Calculated properties

| formula | symmetry | functional | result |
|---|---|---|---|
| YC | C2/m | PET-OMat, harmonic, on a structure that the potential relaxed and DFT didn't | minimum optical mode frequency at Γ from a machine-learning force field (MLFF, imaginary modes negative) 58 cm^-1; highest Γ-point phonon frequency without LO-TO splitting (machine-learning potential) 1420 cm^-1; MLIP-predicted frequency of the softest cell-doubling mode (negative for an unstable mode) 35 cm^-1; wavenumber of the largest imaginary mode from a machine-learned force field (written as negative, 0 if absent) 0 cm^-1; upper limit of the phonon spectrum predicted by an ML potential 1420 cm^-1; MLIP-predicted mean phonon wavenumber 301 cm^-1 |
| Ca2PdZrO6 | P21/m | PET-MAD, harmonic, on a structure that the potential relaxed and DFT didn't | minimum optical mode frequency at Γ from a machine-learning force field (MLFF, imaginary modes negative) 80 cm^-1; highest Γ-point phonon frequency without LO-TO splitting (machine-learning potential) 653 cm^-1; MLIP-predicted frequency of the softest cell-doubling mode (negative for an unstable mode) 38 cm^-1; wavenumber of the largest imaginary mode from a machine-learned force field (written as negative, 0 if absent) 0 cm^-1; upper limit of the phonon spectrum predicted by an ML potential 672 cm^-1; MLIP-predicted mean phonon wavenumber 350 cm^-1 |
| ScGa2CrSe6 | P21/m | PET-OMat, harmonic, on a structure that the potential relaxed and DFT didn't | minimum optical mode frequency at Γ from a machine-learning force field (MLFF, imaginary modes negative) 24 cm^-1; highest Γ-point phonon frequency without LO-TO splitting (machine-learning potential) 286 cm^-1; MLIP-predicted frequency of the softest cell-doubling mode (negative for an unstable mode) 22 cm^-1; wavenumber of the largest imaginary mode from a machine-learned force field (written as negative, 0 if absent) 0 cm^-1; upper limit of the phonon spectrum predicted by an ML potential 291 cm^-1; MLIP-predicted mean phonon wavenumber 156 cm^-1 |
| MoAu5P4 | P-1 | PET-MAD, harmonic, on a structure that the potential relaxed and DFT didn't | minimum optical mode frequency at Γ from a machine-learning force field (MLFF, imaginary modes negative) 12 cm^-1; highest Γ-point phonon frequency without LO-TO splitting (machine-learning potential) 522 cm^-1; MLIP-predicted frequency of the softest cell-doubling mode (negative for an unstable mode) 5 cm^-1; wavenumber of the largest imaginary mode from a machine-learned force field (written as negative, 0 if absent) 0 cm^-1; upper limit of the phonon spectrum predicted by an ML potential 522 cm^-1; MLIP-predicted mean phonon wavenumber 192 cm^-1 |
| Zn3PtO5 | Pmn21 | PET-MAD, harmonic, on a structure that the potential relaxed and DFT didn't | minimum optical mode frequency at Γ from a machine-learning force field (MLFF, imaginary modes negative) 33 cm^-1; highest Γ-point phonon frequency without LO-TO splitting (machine-learning potential) 663 cm^-1; MLIP-predicted frequency of the softest cell-doubling mode (negative for an unstable mode) 16 cm^-1; wavenumber of the largest imaginary mode from a machine-learned force field (written as negative, 0 if absent) 0 cm^-1; upper limit of the phonon spectrum predicted by an ML potential 675 cm^-1; MLIP-predicted mean phonon wavenumber 344 cm^-1 |
| YCu3O6 | P63mc | PET-MAD, harmonic, on a structure that the potential relaxed and DFT didn't | minimum optical mode frequency at Γ from a machine-learning force field (MLFF, imaginary modes negative) 91 cm^-1; highest Γ-point phonon frequency without LO-TO splitting (machine-learning potential) 687 cm^-1; MLIP-predicted frequency of the softest cell-doubling mode (negative for an unstable mode) 61 cm^-1; wavenumber of the largest imaginary mode from a machine-learned force field (written as negative, 0 if absent) 0 cm^-1; upper limit of the phonon spectrum predicted by an ML potential 696 cm^-1; MLIP-predicted mean phonon wavenumber 369 cm^-1 |
| Zn2MoO5 | P212121 | PET-MAD, harmonic, on a structure that the potential relaxed and DFT didn't | minimum optical mode frequency at Γ from a machine-learning force field (MLFF, imaginary modes negative) 49 cm^-1; highest Γ-point phonon frequency without LO-TO splitting (machine-learning potential) 916 cm^-1; MLIP-predicted frequency of the softest cell-doubling mode (negative for an unstable mode) 40 cm^-1; wavenumber of the largest imaginary mode from a machine-learned force field (written as negative, 0 if absent) 0 cm^-1; upper limit of the phonon spectrum predicted by an ML potential 939 cm^-1; MLIP-predicted mean phonon wavenumber 352 cm^-1 |
| LiGdHfO4 | Pnma | PET-OMat, harmonic, on a structure that the potential relaxed and DFT didn't | minimum optical mode frequency at Γ from a machine-learning force field (MLFF, imaginary modes negative) 56 cm^-1; highest Γ-point phonon frequency without LO-TO splitting (machine-learning potential) 669 cm^-1; MLIP-predicted frequency of the softest cell-doubling mode (negative for an unstable mode) 42 cm^-1; wavenumber of the largest imaginary mode from a machine-learned force field (written as negative, 0 if absent) 0 cm^-1; upper limit of the phonon spectrum predicted by an ML potential 708 cm^-1; MLIP-predicted mean phonon wavenumber 333 cm^-1 |
| CuHg3AlO5 | P21 | PET-OMat, harmonic, on a structure that the potential relaxed and DFT didn't | minimum optical mode frequency at Γ from a machine-learning force field (MLFF, imaginary modes negative) 10 cm^-1; highest Γ-point phonon frequency without LO-TO splitting (machine-learning potential) 740 cm^-1; MLIP-predicted frequency of the softest cell-doubling mode (negative for an unstable mode) 6 cm^-1; wavenumber of the largest imaginary mode from a machine-learned force field (written as negative, 0 if absent) 0 cm^-1; upper limit of the phonon spectrum predicted by an ML potential 752 cm^-1; MLIP-predicted mean phonon wavenumber 296 cm^-1 |
| Bi2O3 | P21/c | a learned potential, harmonic, on a structure that the potential relaxed and DFT didn't | minimum optical mode frequency at Γ from a machine-learning force field (MLFF, imaginary modes negative) 33 cm^-1; highest Γ-point phonon frequency without LO-TO splitting (machine-learning potential) 594 cm^-1; MLIP-predicted frequency of the softest cell-doubling mode (negative for an unstable mode) 4 cm^-1; wavenumber of the largest imaginary mode from a machine-learned force field (written as negative, 0 if absent) 0 cm^-1; upper limit of the phonon spectrum predicted by an ML potential 631 cm^-1; MLIP-predicted mean phonon wavenumber 242 cm^-1 |
| PrZn3WN5 | P21 | PET-OMat, harmonic, on a structure that the potential relaxed and DFT didn't | minimum optical mode frequency at Γ from a machine-learning force field (MLFF, imaginary modes negative) 75 cm^-1; highest Γ-point phonon frequency without LO-TO splitting (machine-learning potential) 857 cm^-1; MLIP-predicted frequency of the softest cell-doubling mode (negative for an unstable mode) 44 cm^-1; wavenumber of the largest imaginary mode from a machine-learned force field (written as negative, 0 if absent) 0 cm^-1; upper limit of the phonon spectrum predicted by an ML potential 864 cm^-1; MLIP-predicted mean phonon wavenumber 322 cm^-1 |
| YAu3S3 | P2/c | PET-MAD, harmonic, on a structure that the potential relaxed and DFT didn't | minimum optical mode frequency at Γ from a machine-learning force field (MLFF, imaginary modes negative) 12 cm^-1; highest Γ-point phonon frequency without LO-TO splitting (machine-learning potential) 397 cm^-1; MLIP-predicted frequency of the softest cell-doubling mode (negative for an unstable mode) 7 cm^-1; wavenumber of the largest imaginary mode from a machine-learned force field (written as negative, 0 if absent) 0 cm^-1; upper limit of the phonon spectrum predicted by an ML potential 398 cm^-1; MLIP-predicted mean phonon wavenumber 169 cm^-1 |
| Zn2O | Cmc21 | PET-MAD, harmonic, on a structure that the potential relaxed and DFT didn't | minimum optical mode frequency at Γ from a machine-learning force field (MLFF, imaginary modes negative) -10 cm^-1; highest Γ-point phonon frequency without LO-TO splitting (machine-learning potential) 563 cm^-1; MLIP-predicted frequency of the softest cell-doubling mode (negative for an unstable mode) -43 cm^-1; wavenumber of the largest imaginary mode from a machine-learned force field (written as negative, 0 if absent) -43 cm^-1; upper limit of the phonon spectrum predicted by an ML potential 579 cm^-1 |
| In2Mo2O9 | P21/m | PET-MAD, harmonic, on a structure that the potential relaxed and DFT didn't | minimum optical mode frequency at Γ from a machine-learning force field (MLFF, imaginary modes negative) 36 cm^-1; highest Γ-point phonon frequency without LO-TO splitting (machine-learning potential) 969 cm^-1; MLIP-predicted frequency of the softest cell-doubling mode (negative for an unstable mode) 20 cm^-1; wavenumber of the largest imaginary mode from a machine-learned force field (written as negative, 0 if absent) 0 cm^-1; upper limit of the phonon spectrum predicted by an ML potential 987 cm^-1; MLIP-predicted mean phonon wavenumber 370 cm^-1 |
| MnAl3Ge | Pmm2 | PET-OMat, harmonic, on a structure that the potential relaxed and DFT didn't | minimum optical mode frequency at Γ from a machine-learning force field (MLFF, imaginary modes negative) 39 cm^-1; highest Γ-point phonon frequency without LO-TO splitting (machine-learning potential) 382 cm^-1; MLIP-predicted frequency of the softest cell-doubling mode (negative for an unstable mode) 15 cm^-1; wavenumber of the largest imaginary mode from a machine-learned force field (written as negative, 0 if absent) 0 cm^-1; upper limit of the phonon spectrum predicted by an ML potential 422 cm^-1; MLIP-predicted mean phonon wavenumber 224 cm^-1 |
| NiGeWO6 | Pbcn | PET-OMat, harmonic, on a structure that the potential relaxed and DFT didn't | minimum optical mode frequency at Γ from a machine-learning force field (MLFF, imaginary modes negative) 62 cm^-1; highest Γ-point phonon frequency without LO-TO splitting (machine-learning potential) 865 cm^-1; MLIP-predicted frequency of the softest cell-doubling mode (negative for an unstable mode) 34 cm^-1; wavenumber of the largest imaginary mode from a machine-learned force field (written as negative, 0 if absent) 0 cm^-1; upper limit of the phonon spectrum predicted by an ML potential 870 cm^-1; MLIP-predicted mean phonon wavenumber 390 cm^-1 |